Simulation summary

Ba4SrCa3Te8 (space group R-3m); r²SCAN; hole mass (harmonic mean over directions): 0.401 m_e; energy of mixing from BaSrTe2 and BaCaTe2 in the R-3m structure: 3.833 meV/atom
Sr3TaNbO8 (space group R3m); GGA-PBEsol (remark: doubtful); hole mass (harmonic mean over directions): 2.163 m_e
ScPb2BiO6 (space group P21/c); GGA-PBEsol; hole mass (harmonic mean over directions): 2.167 m_e; shear modulus (Hill average): 59.41 GPa; Young's modulus (Hill average): 156.3 GPa; Poisson's ratio (Hill average): 0.316; longitudinal speed of sound in a polycrystal: 4.923 km/s
ordered Sr0.8Ca0.2S (space group I4/mmm); mBEEF; hole mass (harmonic mean over directions): 0.621 m_e
SnSiC4N8 (space group P-43m); r²SCAN (remark: doubtful); hole mass (harmonic mean over directions): 1.410 m_e
MgLaCuP2 (space group P3m1); HSE; hole mass (harmonic mean over directions): 0.352 m_e
HfSnS4 (space group Pmc21); vdW-DF-cx (remark: doubtful: the gap is so narrow that the bands may be inverted); hole mass (harmonic mean over directions): 0.863 m_e
BSe (boron monoselenide) (space group P-3m1), 2D slab, number of layers: 3; EV93; hole mass (harmonic mean over directions): 4.773 m_e